Relaxed structures from a DFT study of Ir(hfac)(CO)2 adsorbed on Ir(111) precovered with 7.4 Si per nm²

They can include metastable forms and reference structures, such as a clean host or a free molecule. Learned potentials proposed many of the starting structures, and made any amorphous part.

A slab (C7F6HIr151O4Si12), relaxed in rev-vdW-DF2 with the first 100 atoms held:
181
Lattice="13.643 0 0 -6.8215 11.8152 0 0 0 30" pbc="T T F"
Ir 1.364 0.788 6
Ir 4.093 0.788 6
Ir 6.821 0.788 6
Ir 9.55 0.788 6
Ir 12.279 0.788 6
Ir 0 3.151 6
Ir 2.729 3.151 6
Ir 5.457 3.151 6
Ir 8.186 3.151 6
Ir 10.914 3.151 6
Ir -1.364 5.514 6
Ir 1.364 5.514 6
Ir 4.093 5.514 6
Ir 6.822 5.514 6
Ir 9.55 5.514 6
Ir -2.729 7.877 6
Ir 0 7.877 6
Ir 2.729 7.877 6
Ir 5.457 7.877 6
Ir 8.186 7.877 6
Ir -4.093 10.24 6
Ir -1.364 10.24 6
Ir 1.364 10.24 6
Ir 4.093 10.24 6
Ir 6.822 10.24 6
Ir 0 0 8.228
Ir 2.729 0 8.228
Ir 5.457 0 8.228
Ir 8.186 0 8.228
Ir 10.914 0 8.228
Ir -1.364 2.363 8.228
Ir 1.364 2.363 8.228
Ir 4.093 2.363 8.228
Ir 6.822 2.363 8.228
Ir 9.55 2.363 8.228
Ir -2.729 4.726 8.228
Ir 0 4.726 8.228
Ir 2.729 4.726 8.228
Ir 5.457 4.726 8.228
Ir 8.186 4.726 8.228
Ir -4.093 7.089 8.228
Ir -1.364 7.089 8.228
Ir 1.364 7.089 8.228
Ir 4.093 7.089 8.228
Ir 6.821 7.089 8.228
Ir -5.457 9.452 8.228
Ir -2.729 9.452 8.228
Ir 0 9.452 8.228
Ir 2.729 9.452 8.228
Ir 5.457 9.452 8.228
Ir 0 1.575 10.456
Ir 2.729 1.575 10.456
Ir 5.457 1.575 10.456
Ir 8.186 1.575 10.456
Ir 10.914 1.575 10.456
Ir -1.364 3.938 10.456
Ir 1.364 3.938 10.456
Ir 4.093 3.938 10.456
Ir 6.822 3.938 10.456
Ir 9.55 3.938 10.456
Ir -2.729 6.301 10.456
Ir 0 6.301 10.456
Ir 2.729 6.301 10.456
Ir 5.457 6.301 10.456
Ir 8.186 6.301 10.456
Ir -4.093 8.665 10.456
Ir -1.364 8.665 10.456
Ir 1.364 8.665 10.456
Ir 4.093 8.665 10.456
Ir 6.821 8.665 10.456
Ir -5.457 11.027 10.456
Ir -2.729 11.027 10.456
Ir 0 11.027 10.456
Ir 2.729 11.027 10.456
Ir 5.457 11.027 10.456
Ir 1.364 0.788 12.684
Ir 4.093 0.788 12.684
Ir 6.821 0.788 12.684
Ir 9.55 0.788 12.684
Ir 12.279 0.788 12.684
Ir 0 3.151 12.684
Ir 2.729 3.151 12.684
Ir 5.457 3.151 12.684
Ir 8.186 3.151 12.684
Ir 10.914 3.151 12.684
Ir -1.364 5.514 12.684
Ir 1.364 5.514 12.684
Ir 4.093 5.514 12.684
Ir 6.822 5.514 12.684
Ir 9.55 5.514 12.684
Ir -2.729 7.877 12.684
Ir 0 7.877 12.684
Ir 2.729 7.877 12.684
Ir 5.457 7.877 12.684
Ir 8.186 7.877 12.684
Ir -4.093 10.24 12.684
Ir -1.364 10.24 12.684
Ir 1.364 10.24 12.684
Ir 4.093 10.24 12.684
Ir 6.822 10.24 12.684
Ir 2.739 0.007 14.875
Ir 5.455 0.002 14.905
Ir 8.19 0.009 14.91
Ir 10.914 0.005 14.917
Ir -1.363 2.367 14.895
Ir 1.365 2.361 14.894
Ir 4.084 2.357 14.906
Ir 6.817 2.372 14.879
Ir 9.555 2.365 14.918
Ir -2.728 4.725 14.899
Ir -0.015 4.723 14.906
Ir 2.724 4.719 14.905
Ir 5.467 4.727 14.894
Ir 8.18 4.73 14.902
Ir -1.363 7.085 14.906
Ir 1.368 7.092 14.903
Ir 4.089 7.085 14.885
Ir 6.827 7.083 14.904
Ir 9.545 7.08 14.918
Ir -5.452 9.444 14.89
Ir -2.724 9.449 14.881
Ir 0.002 9.459 14.895
Ir 2.723 9.456 14.897
Ir 5.456 9.461 14.876
Ir 6.807 11.811 14.9
Ir 2.723 1.557 17.111
Ir 8.156 1.573 17.125
Ir 1.345 3.934 17.131
Ir 6.778 3.912 17.13
Ir 0.057 6.294 17.137
Ir 2.732 6.334 17.14
Ir 5.414 6.295 17.118
Ir 1.33 8.649 17.137
Ir 4.116 8.643 17.125
Ir -4.068 8.666 17.129
Ir -1.361 8.712 17.135
Ir -5.41 11.029 17.145
Ir -2.758 10.999 17.112
Ir 0.009 11.001 17.145
Ir 5.441 10.984 17.109
Ir 0.081 1.55 17.216
Ir 10.896 1.542 17.219
Ir 5.483 1.591 17.182
Ir 9.523 3.923 17.16
Ir -1.322 3.964 17.187
Ir 4.122 3.952 17.195
Ir 8.194 6.335 17.226
Ir -2.743 6.361 17.21
Ir 6.785 8.683 17.15
Ir 2.72 11.018 17.279
Si 9.442 0.879 18.941
Si -1.283 2.35 18.873
Si 8.086 4.626 18.919
Si 10.896 4.747 18.892
Si -1.397 11.679 18.934
Si 3.997 2.297 18.986
Si 2.622 4.8 18.951
Si 6.638 7.124 18.979
Si -1.177 7.224 18.953
Si 2.732 9.239 18.956
Si -5.348 9.384 19
Si 6.786 11.594 18.981
O -1.442 2.564 20.487
C 10.401 4.303 20.706
C 8.843 4.311 20.775
Ir 9.428 1.462 21.21
C 10.996 2.924 21.184
O 8.297 3.094 21.174
H -2.837 5.11 21.34
F 8.805 6.62 21.367
C 10.631 0.064 21.567
C 7.895 0.321 21.627
C 8.336 5.395 21.741
F 6.985 5.448 21.757
O 4.563 11.043 21.805
O 0.224 11.467 21.998
C 11.513 3.063 22.637
F -1.303 4.13 22.785
F 12.209 1.97 23.025
F 8.742 5.189 23.01
F 10.487 3.222 23.507

A slab (C7F6HIr151O4Si12), relaxed in rev-vdW-DF2 with the first 100 atoms held:
181
Lattice="13.643 0 0 -6.8215 11.8152 0 0 0 30" pbc="T T F"
Ir 1.364 0.788 6
Ir 4.093 0.788 6
Ir 6.821 0.788 6
Ir 9.55 0.788 6
Ir 12.279 0.788 6
Ir 0 3.151 6
Ir 2.729 3.151 6
Ir 5.457 3.151 6
Ir 8.186 3.151 6
Ir 10.914 3.151 6
Ir -1.364 5.514 6
Ir 1.364 5.514 6
Ir 4.093 5.514 6
Ir 6.822 5.514 6
Ir 9.55 5.514 6
Ir -2.729 7.877 6
Ir 0 7.877 6
Ir 2.729 7.877 6
Ir 5.457 7.877 6
Ir 8.186 7.877 6
Ir -4.093 10.24 6
Ir -1.364 10.24 6
Ir 1.364 10.24 6
Ir 4.093 10.24 6
Ir 6.822 10.24 6
Ir 0 0 8.228
Ir 2.729 0 8.228
Ir 5.457 0 8.228
Ir 8.186 0 8.228
Ir 10.914 0 8.228
Ir -1.364 2.363 8.228
Ir 1.364 2.363 8.228
Ir 4.093 2.363 8.228
Ir 6.822 2.363 8.228
Ir 9.55 2.363 8.228
Ir -2.729 4.726 8.228
Ir 0 4.726 8.228
Ir 2.729 4.726 8.228
Ir 5.457 4.726 8.228
Ir 8.186 4.726 8.228
Ir -4.093 7.089 8.228
Ir -1.364 7.089 8.228
Ir 1.364 7.089 8.228
Ir 4.093 7.089 8.228
Ir 6.821 7.089 8.228
Ir -5.457 9.452 8.228
Ir -2.729 9.452 8.228
Ir 0 9.452 8.228
Ir 2.729 9.452 8.228
Ir 5.457 9.452 8.228
Ir 0 1.575 10.456
Ir 2.729 1.575 10.456
Ir 5.457 1.575 10.456
Ir 8.186 1.575 10.456
Ir 10.914 1.575 10.456
Ir -1.364 3.938 10.456
Ir 1.364 3.938 10.456
Ir 4.093 3.938 10.456
Ir 6.822 3.938 10.456
Ir 9.55 3.938 10.456
Ir -2.729 6.301 10.456
Ir 0 6.301 10.456
Ir 2.729 6.301 10.456
Ir 5.457 6.301 10.456
Ir 8.186 6.301 10.456
Ir -4.093 8.665 10.456
Ir -1.364 8.665 10.456
Ir 1.364 8.665 10.456
Ir 4.093 8.665 10.456
Ir 6.821 8.665 10.456
Ir -5.457 11.027 10.456
Ir -2.729 11.027 10.456
Ir 0 11.027 10.456
Ir 2.729 11.027 10.456
Ir 5.457 11.027 10.456
Ir 1.364 0.788 12.684
Ir 4.093 0.788 12.684
Ir 6.821 0.788 12.684
Ir 9.55 0.788 12.684
Ir 12.279 0.788 12.684
Ir 0 3.151 12.684
Ir 2.729 3.151 12.684
Ir 5.457 3.151 12.684
Ir 8.186 3.151 12.684
Ir 10.914 3.151 12.684
Ir -1.364 5.514 12.684
Ir 1.364 5.514 12.684
Ir 4.093 5.514 12.684
Ir 6.822 5.514 12.684
Ir 9.55 5.514 12.684
Ir -2.729 7.877 12.684
Ir 0 7.877 12.684
Ir 2.729 7.877 12.684
Ir 5.457 7.877 12.684
Ir 8.186 7.877 12.684
Ir -4.093 10.24 12.684
Ir -1.364 10.24 12.684
Ir 1.364 10.24 12.684
Ir 4.093 10.24 12.684
Ir 6.822 10.24 12.684
Ir 2.728 0.004 14.898
Ir 5.451 0.004 14.905
Ir 8.18 0.011 14.902
Ir 1.37 2.361 14.88
Ir 4.08 2.364 14.908
Ir 6.823 2.371 14.897
Ir 9.554 2.372 14.9
Ir 12.27 2.353 14.9
Ir 0.001 4.745 14.91
Ir 2.73 4.724 14.906
Ir 5.469 4.724 14.91
Ir 8.182 4.727 14.902
Ir 10.92 4.711 14.883
Ir -1.366 7.089 14.892
Ir 1.354 7.08 14.919
Ir 4.087 7.094 14.887
Ir 6.812 7.091 14.896
Ir 9.535 7.079 14.899
Ir 2.724 9.449 14.902
Ir 8.186 9.448 14.906
Ir -2.719 9.459 14.891
Ir 0.008 9.451 14.891
Ir 5.475 9.455 14.907
Ir 4.098 11.812 14.876
Ir 6.821 11.803 14.916
Ir 10.885 1.541 17.107
Ir 2.702 1.574 17.118
Ir 8.188 1.588 17.131
Ir -1.287 3.92 17.15
Ir 1.339 3.93 17.125
Ir -2.758 6.302 17.105
Ir 2.714 6.345 17.138
Ir 5.375 6.28 17.097
Ir 1.325 8.642 17.134
Ir -4.036 8.65 17.09
Ir -1.361 8.726 17.14
Ir -2.741 11.029 17.137
Ir 5.424 11.018 17.115
Ir 0.04 1.587 17.195
Ir 5.471 1.615 17.17
Ir 6.799 3.919 17.172
Ir 9.553 3.883 17.206
Ir 4.119 3.956 17.216
Ir 0.014 6.309 17.206
Ir 8.198 6.333 17.163
Ir 4.105 8.659 17.151
Ir 6.796 8.715 17.249
Ir -0.002 11.002 17.169
Ir 2.751 11.05 17.175
Ir -5.411 11.055 17.258
Si 6.636 7.033 18.835
Si -2.649 4.671 18.873
Si 8.19 4.734 18.912
Si -1.603 7.259 18.914
Si 2.7 9.341 18.945
Si 8.211 0.101 18.998
Si 3.97 2.314 18.998
Si 12.158 2.254 18.992
Si 2.577 4.825 18.951
Si -5.203 9.362 18.952
Si 6.684 11.742 19.009
Si -1.414 11.803 18.974
O -2.893 6.999 20.313
O 6.783 6.681 20.43
C -3.23 5.597 20.528
C 8.89 5.373 20.647
Ir -4.369 8.38 21.031
C 8.05 6.612 21.138
H 8.742 4.532 21.346
F -1.077 5.106 21.409
C -2.965 9.667 21.388
C -2.401 5.133 21.737
O -2.127 10.346 21.782
C 8.04 9.401 21.959
F 10.889 3.882 22.113
O 7.304 10.081 22.526
F 6.892 5.13 22.633
C 7.553 6.321 22.572
F -2.514 5.942 22.808
F 6.694 7.263 23.017
F 8.578 6.247 23.451

A slab (C7F6HIr151O4Si12), relaxed in rev-vdW-DF2 with the first 100 atoms held:
181
Lattice="13.643 0 0 -6.8215 11.8152 0 0 0 30" pbc="T T F"
Ir 1.364 0.788 6
Ir 4.093 0.788 6
Ir 6.821 0.788 6
Ir 9.55 0.788 6
Ir 12.279 0.788 6
Ir 0 3.151 6
Ir 2.729 3.151 6
Ir 5.457 3.151 6
Ir 8.186 3.151 6
Ir 10.914 3.151 6
Ir -1.364 5.514 6
Ir 1.364 5.514 6
Ir 4.093 5.514 6
Ir 6.822 5.514 6
Ir 9.55 5.514 6
Ir -2.729 7.877 6
Ir 0 7.877 6
Ir 2.729 7.877 6
Ir 5.457 7.877 6
Ir 8.186 7.877 6
Ir -4.093 10.24 6
Ir -1.364 10.24 6
Ir 1.364 10.24 6
Ir 4.093 10.24 6
Ir 6.822 10.24 6
Ir 0 0 8.228
Ir 2.729 0 8.228
Ir 5.457 0 8.228
Ir 8.186 0 8.228
Ir 10.914 0 8.228
Ir -1.364 2.363 8.228
Ir 1.364 2.363 8.228
Ir 4.093 2.363 8.228
Ir 6.822 2.363 8.228
Ir 9.55 2.363 8.228
Ir -2.729 4.726 8.228
Ir 0 4.726 8.228
Ir 2.729 4.726 8.228
Ir 5.457 4.726 8.228
Ir 8.186 4.726 8.228
Ir -4.093 7.089 8.228
Ir -1.364 7.089 8.228
Ir 1.364 7.089 8.228
Ir 4.093 7.089 8.228
Ir 6.821 7.089 8.228
Ir -5.457 9.452 8.228
Ir -2.729 9.452 8.228
Ir 0 9.452 8.228
Ir 2.729 9.452 8.228
Ir 5.457 9.452 8.228
Ir 0 1.575 10.456
Ir 2.729 1.575 10.456
Ir 5.457 1.575 10.456
Ir 8.186 1.575 10.456
Ir 10.914 1.575 10.456
Ir -1.364 3.938 10.456
Ir 1.364 3.938 10.456
Ir 4.093 3.938 10.456
Ir 6.822 3.938 10.456
Ir 9.55 3.938 10.456
Ir -2.729 6.301 10.456
Ir 0 6.301 10.456
Ir 2.729 6.301 10.456
Ir 5.457 6.301 10.456
Ir 8.186 6.301 10.456
Ir -4.093 8.665 10.456
Ir -1.364 8.665 10.456
Ir 1.364 8.665 10.456
Ir 4.093 8.665 10.456
Ir 6.821 8.665 10.456
Ir -5.457 11.027 10.456
Ir -2.729 11.027 10.456
Ir 0 11.027 10.456
Ir 2.729 11.027 10.456
Ir 5.457 11.027 10.456
Ir 1.364 0.788 12.684
Ir 4.093 0.788 12.684
Ir 6.821 0.788 12.684
Ir 9.55 0.788 12.684
Ir 12.279 0.788 12.684
Ir 0 3.151 12.684
Ir 2.729 3.151 12.684
Ir 5.457 3.151 12.684
Ir 8.186 3.151 12.684
Ir 10.914 3.151 12.684
Ir -1.364 5.514 12.684
Ir 1.364 5.514 12.684
Ir 4.093 5.514 12.684
Ir 6.822 5.514 12.684
Ir 9.55 5.514 12.684
Ir -2.729 7.877 12.684
Ir 0 7.877 12.684
Ir 2.729 7.877 12.684
Ir 5.457 7.877 12.684
Ir 8.186 7.877 12.684
Ir -4.093 10.24 12.684
Ir -1.364 10.24 12.684
Ir 1.364 10.24 12.684
Ir 4.093 10.24 12.684
Ir 6.822 10.24 12.684
Ir 8.184 -0.001 14.901
Ir 1.362 2.357 14.891
Ir 4.077 2.357 14.908
Ir 6.818 2.357 14.875
Ir 9.555 2.362 14.876
Ir 12.271 2.36 14.901
Ir -2.725 4.739 14.901
Ir -0.004 4.734 14.881
Ir 2.727 4.723 14.904
Ir 5.468 4.725 14.878
Ir 8.183 4.734 14.905
Ir -1.358 7.092 14.905
Ir 1.367 7.102 14.927
Ir 4.085 7.076 14.873
Ir 6.824 7.085 14.891
Ir 9.539 7.097 14.929
Ir -2.736 9.444 14.904
Ir 0.024 9.442 14.922
Ir -5.449 9.45 14.898
Ir 2.724 9.453 14.904
Ir 5.47 9.456 14.893
Ir -4.095 11.812 14.903
Ir -1.375 11.811 14.911
Ir 4.092 11.811 14.903
Ir 6.812 11.809 14.911
Ir 2.703 1.574 17.12
Ir 8.188 1.609 17.105
Ir 10.874 1.572 17.107
Ir 1.325 3.941 17.117
Ir 6.802 3.908 17.119
Ir 0.049 6.289 17.141
Ir 2.728 6.332 17.144
Ir 5.392 6.257 17.083
Ir 4.135 8.629 17.08
Ir -1.354 8.706 17.14
Ir 6.791 8.683 17.135
Ir -2.736 11.013 17.137
Ir 5.408 11.014 17.117
Ir 0.014 1.649 17.212
Ir 5.473 1.601 17.181
Ir 4.129 3.945 17.187
Ir 9.552 3.911 17.155
Ir -1.344 3.979 17.158
Ir -2.743 6.328 17.184
Ir 8.218 6.292 17.245
Ir -4.055 8.657 17.185
Ir 1.373 8.652 17.235
Ir -0.007 11.003 17.172
Ir -5.423 11.065 17.217
Ir 2.743 11.068 17.236
Si 6.61 7.071 18.82
Si 13.53 0.007 18.873
Si 2.606 4.776 18.935
Si 3.01 9.399 18.926
Si 8.172 9.437 18.912
Si 8.145 0.197 18.992
Si 3.98 2.315 18.991
Si 12.077 2.386 18.983
Si 8.127 4.568 19.004
Si -2.747 4.774 19.046
Si -1.192 7.188 18.954
Si -1.439 11.755 19.004
O 6.495 7.352 20.422
C 7.327 9.698 20.669
C 6.686 11.118 20.71
Ir 4.248 9.471 21.031
C 6.264 8.611 21.07
O 5.352 11.13 21.115
F 1.965 0.318 21.16
C 3.466 7.797 21.339
H -5.485 9.659 21.395
C 0.68 0.238 21.622
F 0.177 1.491 21.642
O 3.018 6.763 21.575
C 2.737 10.423 21.76
O 1.942 10.927 22.416
C 6.501 8.223 22.554
F 7.79 7.849 22.773
F 5.725 7.183 22.933
F -6.081 11.623 22.898
F 6.237 9.256 23.387

A slab (Ir150Si12), relaxed in rev-vdW-DF2 with the first 100 atoms held:
162
Lattice="13.643 0 0 -6.8215 11.8152 0 0 0 30" pbc="T T F"
Ir 1.364 0.788 6
Ir 4.093 0.788 6
Ir 6.821 0.788 6
Ir 9.55 0.788 6
Ir 12.279 0.788 6
Ir 0 3.151 6
Ir 2.729 3.151 6
Ir 5.457 3.151 6
Ir 8.186 3.151 6
Ir 10.914 3.151 6
Ir -1.364 5.514 6
Ir 1.364 5.514 6
Ir 4.093 5.514 6
Ir 6.822 5.514 6
Ir 9.55 5.514 6
Ir -2.729 7.877 6
Ir 0 7.877 6
Ir 2.729 7.877 6
Ir 5.457 7.877 6
Ir 8.186 7.877 6
Ir -4.093 10.24 6
Ir -1.364 10.24 6
Ir 1.364 10.24 6
Ir 4.093 10.24 6
Ir 6.822 10.24 6
Ir 0 0 8.228
Ir 2.729 0 8.228
Ir 5.457 0 8.228
Ir 8.186 0 8.228
Ir 10.914 0 8.228
Ir -1.364 2.363 8.228
Ir 1.364 2.363 8.228
Ir 4.093 2.363 8.228
Ir 6.822 2.363 8.228
Ir 9.55 2.363 8.228
Ir -2.729 4.726 8.228
Ir 0 4.726 8.228
Ir 2.729 4.726 8.228
Ir 5.457 4.726 8.228
Ir 8.186 4.726 8.228
Ir -4.093 7.089 8.228
Ir -1.364 7.089 8.228
Ir 1.364 7.089 8.228
Ir 4.093 7.089 8.228
Ir 6.821 7.089 8.228
Ir -5.457 9.452 8.228
Ir -2.729 9.452 8.228
Ir 0 9.452 8.228
Ir 2.729 9.452 8.228
Ir 5.457 9.452 8.228
Ir 0 1.575 10.456
Ir 2.729 1.575 10.456
Ir 5.457 1.575 10.456
Ir 8.186 1.575 10.456
Ir 10.914 1.575 10.456
Ir -1.364 3.938 10.456
Ir 1.364 3.938 10.456
Ir 4.093 3.938 10.456
Ir 6.822 3.938 10.456
Ir 9.55 3.938 10.456
Ir -2.729 6.301 10.456
Ir 0 6.301 10.456
Ir 2.729 6.301 10.456
Ir 5.457 6.301 10.456
Ir 8.186 6.301 10.456
Ir -4.093 8.665 10.456
Ir -1.364 8.665 10.456
Ir 1.364 8.665 10.456
Ir 4.093 8.665 10.456
Ir 6.821 8.665 10.456
Ir -5.457 11.027 10.456
Ir -2.729 11.027 10.456
Ir 0 11.027 10.456
Ir 2.729 11.027 10.456
Ir 5.457 11.027 10.456
Ir 1.364 0.788 12.684
Ir 4.093 0.788 12.684
Ir 6.821 0.788 12.684
Ir 9.55 0.788 12.684
Ir 12.279 0.788 12.684
Ir 0 3.151 12.684
Ir 2.729 3.151 12.684
Ir 5.457 3.151 12.684
Ir 8.186 3.151 12.684
Ir 10.914 3.151 12.684
Ir -1.364 5.514 12.684
Ir 1.364 5.514 12.684
Ir 4.093 5.514 12.684
Ir 6.822 5.514 12.684
Ir 9.55 5.514 12.684
Ir -2.729 7.877 12.684
Ir 0 7.877 12.684
Ir 2.729 7.877 12.684
Ir 5.457 7.877 12.684
Ir 8.186 7.877 12.684
Ir -4.093 10.24 12.684
Ir -1.364 10.24 12.684
Ir 1.364 10.24 12.684
Ir 4.093 10.24 12.684
Ir 6.822 10.24 12.684
Ir 2.734 0.004 14.888
Ir 5.454 0.002 14.909
Ir 8.187 0.004 14.91
Ir 10.914 0 14.915
Ir -1.364 2.364 14.891
Ir 1.371 2.364 14.88
Ir 4.082 2.357 14.911
Ir 6.813 2.37 14.859
Ir 9.55 2.36 14.913
Ir -2.725 4.723 14.902
Ir -0.005 4.727 14.89
Ir 2.73 4.721 14.907
Ir 5.463 4.728 14.889
Ir 8.181 4.725 14.908
Ir -1.358 7.087 14.9
Ir 1.371 7.09 14.908
Ir 4.09 7.085 14.889
Ir 6.822 7.086 14.905
Ir 9.545 7.089 14.884
Ir -5.455 9.448 14.905
Ir 2.726 9.444 14.887
Ir -2.725 9.451 14.887
Ir 0 9.454 14.9
Ir 5.461 9.458 14.883
Ir 6.808 11.807 14.904
Ir 2.703 1.562 17.115
Ir 8.181 1.578 17.129
Ir 1.329 3.929 17.124
Ir 6.809 3.912 17.122
Ir 0.048 6.282 17.14
Ir 2.735 6.336 17.14
Ir 5.429 6.295 17.134
Ir 1.329 8.648 17.14
Ir 4.124 8.644 17.13
Ir -4.064 8.655 17.122
Ir -1.365 8.7 17.142
Ir -2.759 11.003 17.126
Ir 0.012 11.002 17.147
Ir 5.438 10.996 17.116
Ir 0.031 1.592 17.175
Ir 5.49 1.597 17.175
Ir 10.887 1.555 17.202
Ir -1.339 3.944 17.174
Ir 9.548 3.936 17.184
Ir 4.133 3.953 17.192
Ir -2.749 6.325 17.155
Ir 8.21 6.318 17.169
Ir 6.786 8.674 17.172
Ir -5.43 11.047 17.2
Ir 2.722 11.047 17.205
Si 2.618 4.791 18.939
Si -1.23 7.152 18.944
Si 2.734 9.313 18.928
Si -1.373 11.694 18.943
Si 9.415 0.833 19.026
Si 3.998 2.292 18.978
Si 12.284 2.35 19.035
Si 8.067 4.675 19.002
Si -2.721 4.793 19.04
Si 6.72 7.053 18.999
Si -5.332 9.369 18.997
Si 6.711 11.727 18.989
